DFT results

the gas-phase dissociative ionization e⁻ + SiH3(hmds) → SiH3⁺ + hmds + 2 e⁻, hmds: bis(trimethylsilyl)amido / B2GP-PLYP-D3(BJ)//ωB97X-D3(BJ) (remark: not checked against measurements) / thermochemical threshold E$_{th}$(0 K): 12.65 eV
dissociative attachment process e + SiH$_{3}$(NH$_{2}$) → H + SiH$_{2}$(NH$_{2}$)⁻ in the gas phase / r2SCAN-D4//ωB97X-D3(BJ) (remark: not checked against measurements) / thermochemical threshold E$_{th}$(0 K): 2.83 eV
the gas-phase dissociative ionization e⁻ + BMe2(NHMe) → BMe(NHMe) + CH3⁺ + 2 e⁻ / CCSD(T)//ωB97X-D3(BJ) (remark: not checked against measurements) / thermochemical threshold E$_{th}$(0 K): 14.17 eV
gas-phase dissociative electron attachment e⁻ + Si(nPr)(OMe)3 → Si(nPr)(OMe)2 + OCH3⁻ / r2SCAN-D4//ωB97X-D3(BJ) (remark: not checked against measurements) / thermochemical threshold E$_{th}$(0 K): 3.49 eV